Simulation summary

compound, space group, system, method, result
TiTaRu2, P4/mmm, "(110) surface, 4.3 Å film", DFT-PBE, calculated electronic band gap 0.00 eV
CsInTe₃, "P2₁/c, monoclinic", -, DFT-PBEsol, hole effective mass mh* harmonically averaged over directions 1.095 m_0
ZrTiN2, P4/mmm, "(110) surface, 4.5 Å film", DFT-PBEsol, E_vac − EF 2.51 eV
ScSbSe2Te, R3m, "sheet, 1 layer", DFT-r2SCAN, effective mass of electrons 0.16 m_0